| formula | symmetry | system | method | remark | result |
|---|---|---|---|---|---|
| ordered GeS0.5Te0.5 | #9 | neutral vacancy on the S sublattice (V_{S}), 32-site supercell | HSE06 hybrid DFT | - | calculated HOMO-LUMO gap 0.000 eV |
| Ba19LaAu8Bi4 | #12 | - | HSE06 hybrid DFT | - | calculated HOMO-LUMO gap 0.000 eV |
| In5GaSb6 | #8 | - | vdW-DF2 | - | calculated HOMO-LUMO gap 0.000 eV |
| Cs2CaSe2 | #15 | As dopant on a Se site (As_{Se}), sublattice concentration 1/12 | r2SCAN meta-GGA | - | calculated HOMO-LUMO gap 0.802 eV |
| pyrite-type PbO2 | Pa-3 | Al substituting for Pb, 1 in 16 | GAM | doubtful: the cell isn't fully relaxed | calculated HOMO-LUMO gap 0.000 eV |
| In4NP2As | #6 | Se dopant on an As site (Se_{As}), sublattice concentration 1/4 | DFT (PBEsol) | - | calculated HOMO-LUMO gap 0.000 eV |
| PbCdSn2Te4 | #10 | neutral vacancy on the Pb sublattice (V_{Pb}), 32-site supercell | HSE06 hybrid DFT | - | calculated HOMO-LUMO gap 0.000 eV |
| Sr3Al2Ge4 | C2/m | - | WC | - | calculated HOMO-LUMO gap 0.000 eV |
| NaAgV2O4F4 | #13 | Hf dopant on a vanadium site (Hf_{V}), sublattice concentration 1/8 | PBE0 | - | calculated HOMO-LUMO gap 2.100 eV; net spin magnetisation per cell 1 μ_B; max. atomic spin moment ms 0.380 μ_B |
| Ba2LaRuO6 | P-1 | neutral La-on-Ba antisite, 30-atom cell | HSE06 hybrid DFT | not the ground state | calculated HOMO-LUMO gap 0.181 eV; net spin magnetisation per cell 8 μ_B; max. atomic spin moment ms 1.884 μ_B |
| strontium peroxide | #63 | Ce dopant on a Sr site (Ce_{Sr}), sublattice concentration 1/12 | HSE06 hybrid DFT | - | calculated HOMO-LUMO gap 2.608 eV; net spin magnetisation per cell 2 μ_B; max. atomic spin moment ms 0.608 μ_B |
| Sb4Te3 | R-3m | Mn substituting for Sb (site 4 of 4), 3.12% Mn | DFT-LDA | doubtful: the moment doesn't fit the electron count, so bands are partly filled on this k-mesh | calculated HOMO-LUMO gap 0.000 eV |